Computed values

crystal, symmetry, case, method, remark, result
(110) GaIrRhZn surface, F-43m, 6.3 Å film, rev-vdW-DF2, -, work function φ 5.09 eV
OSZn2, I-42d, -, optB86b-vdW, -, harmonic mean of the directional hole effective masses 0.417 m0
AgCu21Ir2, P2/m, -, PET-MAD-S 1.6 (machine-learned potential), -, compression modulus 146 GPa
BaNiGa3, I4mm, "(100) surface, 8.8 Å film", DFT-r2SCAN, doubtful, density of electronic states g(E) within roughly 0.2 eV on either side of the Fermi level 0.579 states/eV per atom
ordered Zr0.75Ti0.25N, I4/mmm, "neutral missing Zr atom (v_Zr) (site 1 of 2), 32-atom cell", DFT-r2SCAN, -, average outward displacement of the defect's nearest neighbors 0.057 Å; maximum displacement of a host atom from its unrelaxed position 0.114 Å
B2Nb3, P4/mbm, "Mn-on-Nb substitution (Mn_Nb) (12-fold site), 8.33% Mn", DFT-r2SCAN, -, density of electronic states g(E) within roughly 0.4 eV on either side of the Fermi level 0.326 states/eV per atom
IrPd3Zn4, P4/mmm, -, SOGGA, -, density of electronic states g(E) within roughly 0.4 eV on either side of the Fermi level 0.292 states/eV per atom
AlBi2LaO6, R3, -, DFT-r2SCAN, -, length of lattice vector a 5.873 Å; lattice parameter c 14.47 Å
(110) Co3MoW2 surface, Pmm2, 4.3 Å film, DFT-r2SCAN, -, work function φ 4.75 eV
TaMnRh6, P4/mmm, -, r²SCAN+rVV10, -, density of electronic states g(E) within roughly 0.4 eV on either side of the Fermi level 0.876 states/eV per atom; electron spin polarization in an energy window around E_F 14.57 %; maximum local spin moment 3.899 μB
Ti2CSb, R-3m, "(11-20) surface, 8.0 Å film", r²SCAN+rVV10, -, theoretical E_g 0.00 eV
F6LiNaTi, P312, -, RPA@r²SCAN, doubtful: it includes the strain energy of another functional's geometry, E_f -3.32 eV per atom
Sc5CO5, C2/m, "(100) surface, 9.4 Å film", DFT-HSE06, -, theoretical E_g 0.00 eV
(110) Al2Au8Y surface, C2/m, 4.0 Å film, DFT-PBEsol, -, surface energy γ 1.10 J/m2
Pt5Ta, -, "film, in (110) orientation,, about 14 Å thick ({311} on the underlying cubic axes), with Ni for the outermost Pt", HISS, -, theoretical E_g 0.00 eV
HfMg8Pb4Zr3, I4/mmm, -, DFT-PBEsol, -, atomic volume 21.5 Å³ per atom